MgZnSiO4 [I2_12_12_1, orthorhombic], indium substituting for zinc (In(Zn)), on 1 of 4 sublattice sites | PBEsol | substitution energy 1.74 eV